| Compound | Symmetry | Method | Result |
|---|---|---|---|
| KNa3Au2As2 | Pm | r²SCAN | Bader partial charge averaged over K sites 0.73 e; Bader partial charge averaged over Na sites 0.83 e; Bader partial charge averaged over Au sites -0.58 e; Bader partial charge averaged over As sites -1.03 e |
| Mg2 O7 S2 | P-1, #2 | r²SCAN | computed energy gap 5.57 eV |
| Br4 Na10 O3 | I4/mmm, #139 | r²SCAN | electron DOS mass m_de 0.34 mₑ; 300 K effective density of conduction-band states N_C 4.9e+18 cm^-3; ΔE to next CB 0.66 eV; m_h 7.1 mₑ; m*_DOS,h 8.2 mₑ; N_v at room temperature 5.9e+20 cm^-3 |
| Cl3 Ga1 Sn1 | R-3, #148 | r2SCAN+rVV10 | Ga 4s orbital occupancy per atom 1.9; band center ε_4s − E_VBM of occupied Ga states -2.61 eV; Ga 4p orbital occupancy per atom 0.9; Sn 5s orbital occupancy per atom 1.9; band center ε_5s − E_VBM of occupied Sn states -4.54 eV; Sn 5p orbital occupancy per atom 1.4 |